Simulation summary

* Cd₂RbCs₂Cl₇ [I4/mmm]: r2SCAN+rVV10 in-plane electron effective mass m*ab 0.35 m_e, electron effective mass along c 1.7 m_e